tetragonal O3SrTi in I4/mcm, technetium incorporated on the titanium sublattice (Tc_Ti), charge +1, spin 1, about C1 symmetry, nucleus: Tc with 6 O at 1.89 to 2.01 Å, part of the defect and with the most spin by DD-PBE0 on HSE06 geometries (remark: not checked against measurements; some of the distortion may be the host's own) -> quadrupole coupling constant C_Q of ⁹⁹Tc 23.3 MHz